transition-state theory on r²SCAN+rVV10 gives H2 adsorbed on a full inhibitor layer of butylphosphonic acid (bound by BuPO3H2 + OH* → PC4H10O3* + H2O; 3.4 per nm²) on amorphous SiO2 with 4.1×10¹⁴ OH/cm² (1.45 nm² cell, gas at 10 Pa) (remark: this method missed its lab check on layers' densities and losses; one patch of a glass that a learned potential made; the slab has a lower form) a log10(θ) at adsorption-desorption equilibrium for the intact molecule, 250 °C, reactions ignored of -7.9.